Calculated properties

| Compound | Space group | System | Functional | Remark | Result |
|---|---|---|---|---|---|
| diamond cubic Si | Fd-3m | Ni on Si's site | r2SCAN meta-GGA | may be far off, from a poor partition | Q$_{Bader}$(Ni), q = +1 -0.52 e |
| W(001)/orthorhombic Hf$_{0.5}$Zr$_{0.5}$O$_2$/W(001) stack | - | O atom (bonded to 1 Hf at 1.98 Å and 1 Zr at 1.99 Å with an angle of 153°; 2.8 Å from the defect's centre; 4.2 Å into the orthorhombic Hf0.5Zr0.5O2 from the electrode's outer plane that the polarization points away from) at N on O's site (1.8 Å into the orthorhombic Hf0.5Zr0.5O2 from the electrode's outer plane that the polarization points away from) in a stack | r2SCAN meta-GGA | one small model of the interface | oxygen net charge from Bader partitioning of the ground-state density -1.29 e; increase in electron population on the core-hole atom from states within about 1 eV of the Fermi energy -0.01 |
| OsAl | #221 | rhenium diffusion by exchange with a vacancy, on the Al sublattice, in a pair with one Al vacancy | r2SCAN meta-GGA | in the lowest pair an atom of Os has filled the Al vacancy and left its own site empty | Bader charge of Re in the lowest-energy configuration 0.42 e; magnetic moment of the rhenium atom in the minimum-energy configuration 0 μ_B; relaxation volume Ω$_{rel}$ of the lowest-energy state 0.2 Å^3; minimum Re-Os distance in the ground state 2.52 Å; minimum Re-Al distance in the ground state 2.90 Å |
| carbon | #227 | V$_\text{C}$-S$_\text{C}$ pair, charge 0, atom: C with 4 C at 1.54 to 1.57 Å, 3.1 Å from the defect | r2SCAN ΔSCF | such values missed their lab check; one k-point can split like atoms by about 0.3 eV | binding-energy shift of the C 1s photoemission peak from its position in the defect-free material 0.13 eV; initial-state component of the carbon 1s XPS chemical shift, referenced to the defect-free host 0.22 eV; screening contribution to the C 1s binding-energy shift with respect to the pristine crystal -0.09 eV |
| aluminum phosphide | #216 | Cu_Al at the P core of the 30° Shockley partial dislocation, Burgers vector 1/6⟨112⟩, line along ⟨110⟩, glide plane (111), core structure: glide set, with its core atoms paired along the line, one defect per 15.5 Å of line | r2SCAN meta-GGA | not checked against measurements; includes the potential of a charged line, which depends on the cell | core-site defect level (-1/-2) above bulk E$_v$ 1.35 eV |
| α-cristobalite SiO$_2$(101) surface with 4.9 single silanol groups per nm² | - | band of the O-H stretch of hydrogen-bonded OH bonded to Hf and Si (one mode per cell) at the reacting site before the step O-HfI3* + H2S → O-HfI2(SH)* + HI (earlier: HfI4 binds at O-H and loses I as HI), slab model with a cell area of 1.6 nm² | r2SCAN+rVV10 | such values missed their lab check in r2SCAN+rVV10 | harmonic normal-mode frequency 3491 cm⁻¹; harmonic frequency of the deuterated isotopologue (D replacing H) 2543 cm⁻¹ |
| gas-phase metathesis reaction Hf(N(CH$_3$)$_2$)4 + Al(CH$_3$)$_3$ ⟶ Hf(N(CH$_3$)$_2$)3(CH$_3$) + Al(N(CH$_3$)$_2$)(CH$_3$)$_2$ | - | - | r2SCAN-D4//ωB97X-D3(BJ) | not checked against measurements | molar reaction enthalpy Δ$_r$H at T = 298 K 3.0 kJ mol⁻¹ |
| amorphous ternary oxide containing indium and zinc in a mole ratio of 2 to 1 | - | O atom (bonded to 3 In and 1 Zn; 2.63 Å from the defect) at an O vacancy holding one H (charge +1; as H on metal; the missing O was bonded to 4 In and 1 Zn; nearest metals Zn at 2.1 Å, In at 2.3 Å, In at 2.3 Å, In at 2.5 Å and In at 2.7 Å) | LAK on r2SCAN geometries | such values missed their lab check; a learned potential made the glass; the sign means little, as η is near 1 | ¹⁷O quadrupole coupling C_Q (eQV_zz/h) 1.02 MHz |
| Nb(CH3)3Cl2 adsorbed on Si-terminated NbSi2(10-12) precovered with 7.8 Cl per nm² | - | 1.53 nm² cell | RPBE//rev-vdW-DF2 | the same calculation in rev-vdW-DF2 missed its lab check on clean surfaces; the surface itself rearranges; an adsorbed state may be short-lived; the layer has a lower arrangement that the search missed; it binds differently on the clean surface | weakening of adsorption relative to the clean surface (positive if weaker) -0.11 eV |
| sapphire (alumina) | - | H$_\text{i}$-La$_\text{Al}$ pair, charge 0, spin 1/2, about C1 symmetry, nucleus: O with 4 Al at 1.88 to 2.02 Å and 1 H at 2.00 Å, 2.0 Å from the atom with the most spin | HSE06 hybrid DFT | this charge is never the stable one | ¹⁷O A-tensor eigenvalue of smallest magnitude -35.5 MHz; ¹⁷O HFC principal value A$_{ii}$ (second largest in magnitude) -35.6 MHz; principal component of A(¹⁷O) with the largest absolute value -66.3 MHz; core spin-polarisation contribution to A$_{iso}$(¹⁷O) 7.60 MHz |
| CH$_2$CHCHCH$_2$(a) → CH$_2$CHCHCH(a) + H(a) on the Ir(100) facet | - | - | harmonic transition-state theory on RPBE//rev-vdW-DF2 | - | log10 of the rate constant of the forward reaction in s⁻¹ at 200 °C 8.6; log10 of the rate constant of the forward reaction in s⁻¹ at 300 °C 9.3; log10 of the rate constant of the forward reaction in s⁻¹ at 400 °C 9.8; common logarithm of the rate constant of the back reaction in s⁻¹ per site, at 300 °C and unit coverages 7.0; log10 of the reaction probability per incident gas molecule at 300 °C 0.0 |
| model 4 of the polar SiO$_2$/4H-SiC interfaces | - | Si atom (bonded to 4 C at 1.87 to 1.92 Å; 2.9 Å from the defect's centre; 3.2 Å into the 4H-SiC from the interface at the Si face (0001) of 4H-SiC) at a regular C-C bond with added O (charge 0; 0.5 Å into the 4H-SiC from the interface at the Si face (0001) of 4H-SiC) in a stack | PBEsol ΔSCF on HSE06 geometries | atoms' shifts narrowly missed their lab check; one small model of the interface; a bond of the stack has broken; the named bond stays whole, and another breaks; the frozen core made Si's shifts 12% too large in test molecules | Si 2p core-level shift relative to the same atom in the defect-free structure 0.01 eV; initial-state part of the defect-induced Si 2p BE shift (same atom, with vs. without the defect) 0.01 eV; final-state (screening) contribution to the Si 2p binding energy shift relative to the same atom in the defect-free structure 0.00 eV |
| Ni$_2$Al$_3$ | #164 | zinc diffusion by exchange with a vacancy, on the Ni sublattice, in a pair with one Ni vacancy | optB86b-vdW on r2SCAN geometries | not checked against measurements; an upper bound; activation energies built on it missed their lab check | activation energy for migration within the (001) plane 2.72 eV; upper limit on the migration energy for diffusion in all three dimensions 2.76 eV; maximum saddle-point energy of the dopant-moving jumps, with the lowest dopant–vacancy pair as zero 1.46 eV |
| a Ga dangling bond (backed by three N) with Mg in place of the Ga near the interface of SiO2 on the polar faces of Al0.25Ga0.75N | - | 0.6 Å into the Al0.25Ga0.75N from interface 1, the metal face, (0001), of Al0.25Ga0.75N against SiO2 | HSE06 hybrid DFT | one site in one model; one charge is only metastable; includes a wider rearrangement of the stack; this method missed its lab check | trap energy E$_T$ − E$_V$ for the +1/0 transition, with respect to the Al$_{0.25}$Ga$_{0.75}$N valence band -0.05 eV |
| (001)-oriented ferroelectric KNbO$_3$ film (P4mm) sandwiched between short-circuited TiN(001) electrodes | - | 16 cation planes thick, ending in NbO2 below and KO above, rock-salt TiN strained to fit the film, started as one domain, polarized away from the top interface | r2SCAN+rVV10 | not checked against measurements | average out-of-plane polar cation–anion displacement in the bulk 0.14 Å |
| Zn$_4$SeS$_3$ | #215 | Ni$_\text{i}$, alloy with an ordered atomic arrangement | HSE06 hybrid DFT | a lower state may be missing; less sure for a partly filled d or f shell; the host's gap may be too narrow; this method missed its lab check | transition level ε(2+/+) measured from the VBM 0.43 eV; transition level ε(2+/+) measured down from the CBM 2.61 eV; transition level ε(+/0) measured from the VBM 2.15 eV; donor ionization energy (+/0) 0.88 eV |
| isolated neutral Ru–Bi atom pair | - | energies in the center-of-mass system, collision at zero impact parameter, lowest state found | scalar-relativistic CCSD(T) | not checked against measurements; lacks spin-orbit coupling, which matters here; less sure, as one determinant describes the pair poorly | r$_{min}$ at 100 eV 1.271 Å |
| gaseous MoCpMe(CO) | - | name: carbonyl(cyclopentadienyl)(methyl)molybdenum | binary-encounter-Bethe (BEB) theory on G0W0 levels//ωB97X-D3(BJ) | not checked against measurements; a ground state's spin is unsure | electron-impact total ionization cross section (TICS) at 8 eV 0.299 Å²; electron-impact total ionization cross section (TICS) at 10 eV 1.36 Å²; electron-impact total ionization cross section (TICS) at 12 eV 2.93 Å²; electron-impact total ionization cross section (TICS) at 15 eV 5.64 Å²; electron-impact total ionization cross section (TICS) at 20 eV 10.9 Å²; electron-impact total ionization cross section (TICS) at 30 eV 18.3 Å² |
| gaseous CuMe2 | - | name: dimethylcopper | G0W0@ωB97X-D3(BJ)//ωB97X-D3(BJ) | not checked against measurements | binding energy of occupied level 13, counted from the highest, with levels of like energy grouped 13.8 eV; binding energy of occupied level 14, counted from the highest, with levels of like energy grouped 13.9 eV; binding energy of occupied level 15, counted from the highest, with levels of like energy grouped 14.0 eV; binding energy of occupied level 16, counted from the highest, with levels of like energy grouped 21.6 eV; binding energy of occupied level 17, counted from the highest, with levels of like energy grouped 21.9 eV |
| a shorted capacitor of wurtzite Al0.67Sc0.33N (0001) on Ti-ended TiN(111) and under W(110) | - | 8 cation planes thick, ordered alloy with zigzag chains of the rarer cation, rock-salt TiN and bcc W strained to fit the film, abrupt single-domain model, polarized away from the top interface | TASK on r2SCAN+rVV10 geometries | not checked against measurements; the bottom electrode is strained by up to 5.6% | electric field in the film perpendicular to the interfaces (positive in the polarisation direction) 4.5 MV/cm |
| amorphous InGaZnO_x (In/Ga/Zn molar ratio 2/1/1) | - | O atom (of those within 4 Å) whose 1s level changes most at an O vacancy (charge +2) | LAK with a full core hole on r2SCAN geometries | such values missed their lab check; a learned potential made the glass; some sites aren't minima in HSE06; some sites include a lasting rearrangement of the glass | site-averaged oxygen K-edge X-ray absorption onset for the 3 atoms bound to 2 indium and 2 zinc (taken at 0.25 Mb after 1 eV broadening and calibration to the experimental peak of ZnO) 531.00 eV; site-averaged oxygen K-edge X-ray absorption onset for the 3 atoms bound to 3 indium and 1 gallium (taken at 0.25 Mb after 1 eV broadening and calibration to the experimental peak of ZnO) 531.31 eV; ⟨E$_{onset}$⟩ of the O K edge (mean of 6 sites coordinated to 1 In + 1 Ga + 1 Zn, σ$_{abs}$ = 0.25 Mb, broadening 1 eV, aligned to exp. ZnO peak) 531.62 eV; centre of gravity of the oxygen K-edge absorption spectrum over 528–548 eV, with 1 eV broadening and calibration to the measured peak of ZnO, averaged across 34 sites 538.45 eV; O K-edge absorption centroid (528–548 eV, 1 eV broadening, calibrated to the measured ZnO peak, minimum over 34 sites) 537.90 eV; center of gravity of the O K-edge absorption spectrum between 528 and 548 eV (broadened by 1 eV, calibrated against the measured peak of ZnO, highest of 34 sites) 538.95 eV |
| H$_2$* dissociation to 2 H* on CoSi(100) (Co/Si termination, 8.5 Cl/nm² precoverage) | - | periodic surface cell of 1.17 square nanometres | harmonic transition-state theory on RPBE//rev-vdW-DF2 | the surface itself rearranges | common logarithm of the rate constant of the back reaction in s⁻¹ per site, at 300 °C and unit coverages 10.4 |
| amorphous ternary oxide containing indium and zinc in a mole ratio of 5 to 1 | - | O atom (neighbours In at 2.14 Å (which has 5 O), In at 2.14 Å (6 O), In at 2.23 Å (6 O), In at 2.30 Å (6 O)), defect-free quenched configuration #6, spectral broadening 1 eV, measured ZnO peak used as the energy calibration standard | LAK with a full core hole on r2SCAN geometries | such values missed their lab check; a learned potential made the glass | oxygen K-edge photoabsorption onset (defined by σ reaching 0.25 Mb) 531.76 eV; O K-edge XAS centroid (528–548 eV) 538.06 eV; oxygen K-edge absorption peak energy (1st of 2 peaks) 533.6 eV; O K-edge XAS peak position (peak 2 of 2) 539.4 eV |
| first transition state in aqueous cleavage of the Si-C bond of Si(OH)$_3$-CH$_3$ (cluster model of a low-k organosilicate) by HF | - | 2 further explicit waters, etchant at 1 mol/L, associative path; at this point: Si-F forms and 2 H transfers | B3LYP-D4/C-PCM | - | silicon–carbon separation along the bond to the leaving group 1.871 Å; magnitude of the imaginary vibrational frequency 530 cm⁻¹; length of the partially formed Si-F bond 1.891 Å; angle between the incoming and leaving groups at the reaction center 87 deg |
| monoclinic zirconia | - | Hf$_\text{Zr}$-C$_\text{O}$ pair, charge +1, spin 1/2, on the O site with 3 Zr at a mean 2.09 Å, about C1 symmetry, nucleus: Zr with 7 O at 2.04 to 2.29 Å, 3.15 Å from the atom with the most spin | r2SCAN on HSE06 geometries | the isotropic part is numerically unsure by about 3 MHz; the isotropic part lacks core polarization; in a test radical the isotropic part was over 25% off the all-electron value | ⁹¹Zr isotropic hyperfine coupling constant -15.4 MHz |
| O vacancy with added S near the amorphous HfO$_2$/amorphous InGaZnO$_4$ interface | - | 0.0 Å into the a-HfO$_2$ from interface 1 | r2SCAN meta-GGA | one site in one model; the glass itself may hold the carrier; includes a wider rearrangement of the stack; the same calculation in HSE06 missed its lab check | E$_t$ − E$_v$ (+4/+2), a-InGaZnO$_4$ 1.44 eV |
| zinc-blende gallium arsenide | #216 | Cr$_\text{Ga}$, charge -1, spin 2, about Cs symmetry, nucleus: As with 3 Ga at 2.41 to 2.43 Å and 1 Cr at 2.51 Å, 2.51 Å from the atom with the most spin | DD-PBE0 on HSE06 geometries | - | arsenic-75 quadrupolar coupling constant C$_Q$ -91.5 MHz; N↑ − N↓ in the atom's Voronoi cell -0.003 electrons |
| tetragonal strontium titanate | #140 | Rh$_\text{Ti}$, charge 0, spin 1/2, about C1 symmetry, nucleus: O with 2 Ti at 1.88 to 2.03 Å and 2 Sr at 2.65 to 2.69 Å, 4.25 Å from the atom with the most spin | DD-PBE0 on HSE06 geometries | some of the distortion may be the host's own | isotropic part of the ¹⁷O hyperfine tensor -1.12 MHz; ¹⁷O dipolar hyperfine coupling T (A∥ = a$_{iso}$ + 2T) -1.71 MHz; ¹⁷O NQCC -0.94 MHz; N↑ − N↓ in the atom's Voronoi cell 0.010 electrons |
| W(110), with half a layer of O in threefold hollows (2×1) | - | band of the rock of CH3 bonded to N (the highest in wavenumber of 3 such; one mode per cell) at the reacting site after the step SiMe3(NMe2) → SiMe3* + NMe2*, 1.1 nm² cell | r2SCAN+rVV10 | the product may have lower forms | participation of the named motion in the band 74 % |
| Sr-doped polar orthorhombic ZrO$_2$ (Pca2₁) with Sr on 6.25% of cation sites and charge-compensating vacancies on 3.12% of O sites | - | (111) layer under equibiaxial strain of 0%, one Zr$_{30}$Sr$_2$O$_{62}$ special quasi-random cell, domain-wall-free switching through Pbcm with oxygen displaced across the cation layers | DFT (PBEsol) | the same calculation in r2SCAN+rVV10 missed its lab check; real films switch at far lower fields | intrinsic coercive field from the maximum slope of the switching path, forward 16.4 MV/cm; intrinsic coercive field for backward switching, from the steepest slope of the energy path 15.3 MV/cm |
| hawleyite (cadmium sulfide) | - | Re$_\text{Cd}$ | r2SCAN with HSE06 band edges | - | ZPL of the conduction-band-to-defect transition (initial charge state +2) 1.06 eV; Franck–Condon shift for electron capture at charge +2 0.26 eV; ⟨ħω⟩ (e⁻ capture, initial q = +2) 26 meV; Huang–Rhys factor (lower bound) for electron capture in the +2 charge state 9.8; classical electron capture barrier ΔE$_b$ (initial charge +2) 0.62 eV; PL band width W(300 K) for electron capture by the +2 state 0.28 eV |
| the aqueous cleavage of the Ti-N bond of Ti(NH2)3-NHTi(NH2)3 (a cluster model of a nitrogen-rich nitride of Ti) by H3PO4 | - | 3 further explicit waters, etchant at 1 mol/L, an alternative to the lowest path found, a path on which the metal first binds the new group | r2SCAN-D4/SMD//B3LYP-D4 | this method missed its lab check; the metal has fewer neighbors than in many solids, so may react far more easily than its film; the metal may hold too few waters; ωB97M-V's barriers on metals are below measured ones; forms with a further bridge, which can be much lower, were left out | ΔG‡ at 25 °C (maximum rise in G from the reactants or any prior minimum) 53.3 kJ mol⁻¹ |